molybdenum vanadium sulfide MoVS$_{4}$ (space group P$\bar{6}$m2), substitutional Te impurity at the S site ($\mathrm{Te_{S}}$) (next to 3 Mo), 1 of 16 replaced; LDA; density of states within about 0.4 eV of the Fermi level: 0.405 states/eV per atom; spin polarisation near the Fermi level: -8.95 %; net spin moment of the cell: 1.488 μB; largest spin moment on one atom: 0.381 μB
tetragonal Si$_{2}$W (space group I4/mmm), substitutional Ta impurity at the W site ($\mathrm{Ta_{W}}$), -3.6% (001) epitaxial strain, dopant fraction 1/9; PBEsol; density of states within about 0.4 eV of the Fermi level: 0.185 states/eV per atom